Simulation summary

| formula | symmetry | system | functional | remark | electron band mass [m_e] |
|---|---|---|---|---|---|
| Si<sub>3</sub>GeO<sub>8</sub> | C2 | - | r2SCAN | - | 0.57 |
| Al4As3P | P-43m | - | r2SCAN | - | 0.30 |
| Sr2HfZrS6 | I4/m | - | LDA | - | 0.33 |
| GaInSSe | R3m | - | PBEsol+D3(BJ) | - | 0.10 |
| ZnCdMg<sub>2</sub>O<sub>4</sub> | Amm2 | - | PBE | - | 0.26 |
| Ga6P3SbAs2 | C2 | - | revPBE | - | 0.05 |
| Sn<sub>2</sub>PbCaCs<sub>4</sub>Br<sub>12</sub> | I4/mmm | - | AM05 | - | 0.21 |
| Sb<sub>4</sub>S<sub>3</sub>Se<sub>3</sub> | P2/m | sheet, 3 layers | PBE+D3 | doubtful: the gap is so narrow that the bands may be inverted | 0.14 |
| Pt<sub>2</sub>KCs<sub>3</sub>C<sub>4</sub> | P3m1 | - | r2SCAN | - | 0.38 |
| Sn<sub>3</sub>SiO<sub>8</sub> | P2 | - | PBE | - | 0.22 |
| Ti<sub>2</sub>Cu<sub>2</sub>Rb<sub>2</sub>P<sub>3</sub>N | Fmm2 | - | PBEsol | - | 1.01 |
| SnSiGe<sub>4</sub>C<sub>6</sub> | Cm | - | GFN1-xTB (tight binding) | - | 0.41 |
| MoCrW<sub>2</sub>O<sub>12</sub> | Cm | - | r2SCAN+rVV10 | doubtful | 3.21 |
| GeSb<sub>2</sub>Se<sub>2</sub>Te<sub>2</sub> | R3m | sheet, 1 layer | r2SCAN | - | 0.12 |
| PtSnZr<sub>2</sub>S<sub>8</sub> | C2/m | - | GLLB-SC | doubtful | 0.51 |
| SnGeSi4O12 | C2 | - | r2SCAN | - | 0.63 |
| ScLuLa<sub>2</sub>O<sub>6</sub> | Pm | - | r2SCAN | - | 0.70 |
| Mg<sub>3</sub>CdSeTe<sub>2</sub>S | Pmm2 | - | GLLB-SC | - | 0.24 |
| ZrMo2O8 | P-3m1 | sheet, 2 layers | r2SCAN+D3(BJ) | - | 0.64 |
| BN | P-6m2 | sheet, 1 layer | LDA | - | 0.92 |
| TaVW2O11 | R3m | - | r2SCAN+rVV10 | - | 0.89 |
| V<sub>2</sub>CdMnO<sub>7</sub> | C2 | - | r2SCAN | - | 1.96 |
| ScGaO3 | R32 | - | LDA | - | 0.45 |
| Ir<sub>2</sub>FeMnLaAs<sub>12</sub> | P-1 | - | r2SCAN | doubtful | 0.46 |